hybrid DFT (HSE06) gives wolframite-type indium orthotantalate a calculated Eg of 5.3 eV.